DFT results

AlGaS3 [R3c] by SCAN => computed band gap 2.04 eV